DFT results

MACE-MPA-0 (machine-learned potential) predicts that BaSrNb2O6 (Fm-3m) has a mean atomic volume of 13.9 Å³ per atom.